Calculated properties

Crystal, Case, Functional, Remark, Result
Si substituting for Ti in amorphous Ti42Si8N50, mean over sites, PBEsol on r²SCAN geometries, not checked against measurements; a learned potential made the glass; only 2 sites gave a value; sites were chosen for an easy hop of the host's atom, "impurity–vacancy binding energy with a neighboring V_Ti (positive values mean attraction) 0.72 eV; ΔEa vs Ti self-diffusion, vacancy hop (barrier difference − binding) -0.24 eV"
Na substituting for Ti in amorphous TiB2, mean over sites, RPBE on r²SCAN geometries, not checked against measurements; a learned potential made the glass; sites were chosen for an easy hop of the host's atom, impurity–vacancy binding energy with a neighboring V_Ti (positive values mean attraction) 0.23 eV